{"formula": "a free-standing (100) film of 6 cation layers cut from antipolar orthorhombic (Pbca) Hf0.5Zr0.5O2", "case": "indexed on a 10.0 × 5.2 × 5.1 Å cell, Hf and Zr in alternate planes, with 2 NH3 taken up on each face per 27 Å² cell", "xc": "HSE06 on r²SCAN+rVV10 geometries", "remark": "this method missed its lab check; sensitive to the arrangement of H; the k-mesh can miss a band edge", "ionization energy from the bulk VBM averaged over both surfaces [eV]": 5.30}
{"formula": "(111) BaTiO3/BaZrO3 perovskite SL", "case": "2:2 cation layers per repeat, no external stress", "xc": "HSE06 on r²SCAN+rVV10 geometries", "remark": "not checked against measurements", "E − 0.5 E(perovskite BaTiO3) − 0.5 E(perovskite BaZrO3) [meV per formula unit]": 44.5}
{"formula": "Si(100)-(2×1), with one H on each dimer atom", "case": "reaction Si-H* + WCl5 → Si-WCl4* + HCl (ligand exchange on a hydrogen-ended surface), 1.18 nm² cell", "xc": "HSE06-D3(BJ)//r²SCAN+rVV10", "remark": "not checked against measurements", "intrinsic activation energy (adsorbed state to transition state) [eV]": 0.98, "TS energy relative to isolated reactants [eV]": -0.08, "backward activation energy from the adsorbed product complex [eV]": 0.42, "overall energy barrier including desorption (largest rise from any state to a subsequent one) [eV]": 0.98}
{"formula": "coherently strained Al0.25Ga0.75N on GaN(0001)", "case": "N atom (bonded to 1 H at 1.00 Å and 3 Ga at 1.95 Å; bonded to the added H; 1.2 Å into the Al0.25Ga0.75N from the interface at the Ga face (0001) of GaN) at interstitial H (charge +1; 0.2 Å into the Al0.25Ga0.75N from the interface at the Ga face (0001) of GaN) in a stack", "xc": "HSE06 ΔSCF", "remark": "atoms' shifts narrowly missed their lab check; one small model of the interface; the alloy is an ordered stand-in", "N 1s core-level shift relative to the same atom in the defect-free structure [eV]": 1.27}
{"formula": "wurtzite GaN", "sg": "P63mc", "case": "Si on Ga's site next to interstitial F, charge 0, Cs symmetry, local vibrational mode: the 3rd highest of 10 found about its light atoms", "xc": "DFT (r2SCAN)", "remark": "further local modes may be missing; may lie within the host's longitudinal optical band", "KE(N)/KE(mode) for N at 1.83 Å from defect Si (higher ratio of 2 such atoms)": 0.23, "fraction of the mode's kinetic energy on one N atom 2.34 Å from the defect F atom": 0.20, "fractional contribution to the mode's kinetic energy from the smaller contributor of 2 nitrogen atoms 1.83 Å from the defect's silicon": 0.17, "fraction of the mode's kinetic energy on one N atom 2.33 Å from the defect F atom": 0.14, "fraction of the mode's kinetic energy localized on the defect's F atom": 0.12, "fraction of the mode's kinetic energy localized on the defect's Si atom": 0.04}
{"formula": "amorphous In-Ga oxide (In:Ga = 1:5)", "case": "O atom (bonded to 3 Ga; 3.01 Å from the defect) at interstitial H (charge -1; as a hydroxyl; nearest metals Ga at 2.6 Å, In at 2.7 Å, Ga at 2.8 Å, Ga at 2.9 Å and Ga at 3.2 Å)", "xc": "DFT (r2SCAN)", "remark": "not checked against measurements; a learned potential made the glass; metals trap two of the electrons, and in HSE06 such forms are almost never as stable as charge +1; includes a lasting rearrangement of the glass; without the cell's charged background, about 0.2 eV higher per unit of positive charge; with the core hole its sign may differ", "initial-state ΔBE(O 1s) vs. the O mean in the defect-free film [eV]": 0.41, "ΔEB(O 1s, initial state) with respect to the same site in the defect-free cell [eV]": -0.05}
{"formula": "the gas-phase abstraction Ti(N(CH3)2)2Cl2 + O → Ti(CH3NCH2)(N(CH3)2)Cl2 + OH", "xc": "ωB97X-D3(BJ)", "C–H bond distance (reacting bond, first reactant) [Å]": 1.11, "MBO of the reacting C–H bond in reactant 1": 0.95, "Hirshfeld charge of Ti in the first reactant [e]": 0.45, "net atomic charge on the first reactant's reaction-site C from Hirshfeld population analysis [e]": -0.05}
{"formula": "single Bi adatom at a close-packed step of Pt(100)", "xc": "transition-state theory on PBEsol with r²SCAN+rVV10's prefactor", "remark": "the same calculation in r2SCAN+rVV10 missed its lab check on barriers; the prefactor is assumed, and may be tenfold off", "exchange rate per path for step descent at 25 °C [s⁻¹]": 1.3e-13, "exchange rate per path for step descent at 100 °C [s⁻¹]": 1.4e-08, "exchange rate per path for step descent at 250 °C [s⁻¹]": 0.0083, "exchange rate per path for step descent at 400 °C [s⁻¹]": 13}
{"formula": "C2H5/Ru(0001) precovered with p-cymene at a density of 0.6 nm⁻²", "case": "1.59 nm² cell, cymene: p-cymene", "xc": "rev-vdW-DF2", "remark": "this method missed its lab check on clean surfaces", "formation energy relative to CH4(g) and H2(g) [eV]": 0.82}
{"formula": "Ge", "case": "Mn at an interstitial site, at the measured lattice, charge +2, spin 5/2, about Td symmetry, nucleus: Mn with 10 Ge at 2.57 to 2.88 Å, part of the defect and with the most spin", "xc": "hybrid DFT (HSE06)", "remark": "not checked against measurements", "CQ(⁵⁵Mn) [MHz]": 0.00}
{"formula": "OH-terminated α-cristobalite SiO2(101) bearing 4.9 single Si–OH groups per square nanometer", "case": "I atom (bonded to Ga; accepting an H bond from O; one of 3 alike) of intact adsorbed GaI3, surface concentration Γ = 0.61 nm⁻²", "xc": "r²SCAN+rVV10", "interatomic distance between bonded I and Ga atoms [Å]": 2.51, "r(H···A) as hydrogen-bond acceptor from O–H [Å]": 2.77, "height z (z = 0 at the top heavy atom of the adsorbate-free surface) [Å]": 1.9}
{"formula": "hydrogen interstitial defect in amorphous In-Ga-Mg oxide of metal composition In:Ga:Mg = 1:1:1", "case": "154-atom cell, configuration 5", "xc": "DD-PBE0 + transition-state theory with r²SCAN prefactors", "remark": "a learned potential made the glass; the activation energy is too high, to judge by measurements on In-Ga-Zn oxides", "log D (base 10, D in cm²/s) for the +1 charge state at 100 °C": -26.5, "log D (base 10, D in cm²/s) for the +1 charge state at 200 °C": -20.9, "log D (base 10, D in cm²/s) for the +1 charge state at 300 °C": -17.2, "log D (base 10, D in cm²/s) for the +1 charge state at 400 °C": -14.6}